DFT results

Crystal & System & Theory & Remark & Partial charge of the reacting Ru atom at the transition state from Bader analysis [e] & Partial charge of the reacting Mo atom at the transition state from Bader analysis [e] & Partial charge of the reacting O atom at the transition state from Bader analysis [e] \\
\hline
clean (0001) facet of Ru & reaction MoO2(acac)2 → MoO(acac)2* + O* (MoO2(acac)2 = bis(acetylacetonato)dioxomolybdenum), 1.57 nm² of surface per supercell & r2SCAN+rVV10 & an unconfirmed saddle & 0.18 & 1.93 & -0.95 \\